With r²SCAN+rVV10, we obtain for a shorted capacitor of polar (Pca21) Hf0.5Zr0.5O2 (111) between Ru(0001) electrodes (6 cation planes thick, ordered alloy, at -2% biaxial strain, hcp Ru strained to fit the film, abrupt single-domain model, polarization counted from cubic fluorite, at the interface that the polarization points away from) (remark: not checked against measurements) a surface density of contacts between the film's O and the electrode's Ru of 11.5 per nm², a shortest contact distance between film O and electrode Ru atoms of 2.00 Å, an average length of interfacial contacts between O atoms of the film and Ru atoms of the electrode of 2.21 Å, a surface density of contacts between the film's Zr and the electrode's Ru of 16.1 per nm², a shortest contact distance between film Zr and electrode Ru atoms of 3.00 Å and an average length of interfacial contacts between Zr atoms of the film and Ru atoms of the electrode of 3.43 Å.